Calculated properties

DFT-r2SCAN run on rhombohedral Sc4NiPdCu2 in R-3m, no. 166 finished: absorption of a small sphere in water (400 to 700 nm) = 26 μm²/μm³, absorption of a small sphere in water (700 to 1350 nm) = 9.4 μm²/μm³
DFT-r2SCAN run on tetragonal Sc8SnS4 in I4/m, no. 87 finished: absorption of a small sphere in water (400 to 700 nm) = 22 μm²/μm³, absorption of a small sphere in water (700 to 1350 nm) = 7.7 μm²/μm³
DFT-r2SCAN run on UNbB4 in P6/mmm finished: absorption of a small sphere in water (400 to 700 nm) = 11 μm²/μm³, absorption of a small sphere in water (700 to 1350 nm) = 4.0 μm²/μm³
DFT-r2SCAN run on monoclinic MgPdZn11 in C2/m, no. 12 finished: absorption of a small sphere in water (400 to 700 nm) = 9.1 μm²/μm³, absorption of a small sphere in water (700 to 1350 nm) = 2.2 μm²/μm³